formula & system & functional & remark & result \\
\hline
the reaction Mo(N(CH3)2)2(NH)* → Mo(HN(CH3)2)(N(CH3)2)N* on Mo/N-terminated β-Mo2N(001) & - & optB88-vdW//rev-vdW-DF2 & this method puts whole depositions too far uphill & reaction energy with each species adsorbed separately 0.39 eV \\
the reaction Ir(cod)(Cp)* + O* → Ir(Cp)* + cyclo[CH(O)CH2CH2CHCHCH2CH2CH]* on Ir(111) & cod: 1,5-cyclooctadiene & r2SCAN+rVV10//rev-vdW-DF2 & this method puts whole depositions too far uphill & reaction energy with each species adsorbed separately -2.18 eV \\
CCHCHCO* + O* → CCCHCO* + OH* on Mo(110) & - & RPBE//rev-vdW-DF2 & not checked against measurements & reaction energy with each species adsorbed separately 1.20 eV \\
bare ruthenium(0001) & reaction C2H5O* → C2H5* + O* at a full inhibitor layer of ethanol (bound by EtOH → C2H5O* + ½ H2; 5.7 per nm²), 1.57 nm² cell & RPBE//r2SCAN+rVV10 & r2SCAN+rVV10 missed its lab check on layers' densities and losses; the products may lie far above their lowest places; the reference surface relaxed to a lower form & energy of reaction to the adsorbed products 0.61 eV \\
CH$_{2}$NH$_{2}$* fragmentation step giving CH$_{2}$* + NH$_{2}$* on a NiSi(111) slab with an Ni/Si mixed termination & - & rev-vdW-DF2 & not checked against measurements & reaction energy with each species adsorbed separately -0.67 eV \\
step ScI* + H* → Sc* + HI* on the Al/Sc-terminated Al$_{3}$Sc(111) surface & - & r2SCAN+rVV10//rev-vdW-DF2 & this method puts whole depositions too far uphill & reaction energy with each species adsorbed separately 2.92 eV \\
bare tungsten(110) & reaction MoOCl4 → MoOCl3* + Cl* at a full inhibitor layer of butanethiol (bound by BuSH → C4H9* + S* + ½ H2; 2.7 per nm²), less one molecule per cell,, 1.48 nm² cell & r2SCAN+rVV10 & not checked against measurements; other bonds change too & energy change of reaction from isolated reactants to adsorbed products -5.64 eV \\
reaction C2H2* → 2 CH* on Si-terminated C54-TiSi2(111) & - & rev-vdW-DF2 & not checked against measurements & reaction energy with each species adsorbed separately 0.17 eV \\
non-crystalline Si$_{3}$N$_{4}$ with 4.3 surface NH$_{2}$ and 4.3 surface NH per square nanometer & reaction [C5H7O2]* + Ru(cymene)(chd) → [C5H7O2]Ru(cymene)* + chd (Ru(cymene)(chd) = (1,3-cyclohexadiene)(p-cymene)ruthenium) at a full inhibitor layer of acetylacetone (enol) (bound by Hacac + NH2* → C5H7O2* + NH3; 3.4 per nm²), 1.16 nm² cell & r2SCAN+rVV10 & not checked against measurements; its edge-sharing tetrahedra may be unusually reactive; one patch of a glass that a learned potential made; the slab has a lower form & energy of the separated products relative to the separated reactants 2.24 eV \\
bare copper(111) & reaction HexSH → C6H13S* + H* (by S-H scission; HexSH = hexanethiol), 0.88 nm² cell & optB88-vdW//r2SCAN+rVV10 & not checked against measurements & reaction energy to the adsorbed products relative to the separated reactants (annealed surface) -1.67 eV \\
a-SiCN:H with 21 at.% H (modeled as Si$_{46}$N$_{32}$C$_{26}$H$_{28}$) & reaction Si-C + H2O → Si-OH + H-C of one molecule with one Si-C bond, at one 1.9 Å bond picked as typical, with the attacked Si bonded to 2 N and 2 C, and the leaving C to 2 H and 2 Si at angles of 107°, 110° and 112° to the bond & rev-vdW-DF2 on r2SCAN+rVV10 geometries & the same calculation in r2SCAN+rVV10 missed its lab check on reaction energies; the glass is a bond-switching model; this glass's gap and easiest reactions may be those of defects & E(product) − E(empty glass) − E(free molecule) -0.31 eV \\
Br atom transfer from adsorbed SiBrI$_{3}$ to the Si-terminated TaSi$_{2}$(10$\bar{1}$2) surface, leaving SiI$_{3}$* & - & r2SCAN+rVV10//rev-vdW-DF2 & not checked against measurements & reaction energy with each species adsorbed separately -1.56 eV \\